Simulation summary

According to HSE06 ΔSCF on r2SCAN+rVV10 geometries, an N atom (in C16H40N4Ta, which has no bond to the surface; bonded to H, 2 C and Ta; donating an H bond to O) of reacted Ta(NtBu)(NEt2)3 (turned into C16H40N4Ta (with H from the slab, with no bond to the surface)) on β-Si3N4(0001) with 6.0 OH and 6.0 NH per nm² (coverage 0.67 per nm²) (remark: not checked against measurements; the surface is metastable, as it has a lower form; other products may be lower) has a N 1s binding energy shift with respect to N bonded to 2 C and Ta in gas-phase TBTDET of 2.53 eV.